Na4NpO5 (I4/m); Boltzmann equation in r2SCAN+U (remark: without scattering by spins); smallest principal value of the r2SCAN+U lattice thermal conductivity tensor at 300 K: 5.41 W/mK; average lattice thermal conductivity at 300 K from the Boltzmann transport equation with r2SCAN+U: 6.30 W/mK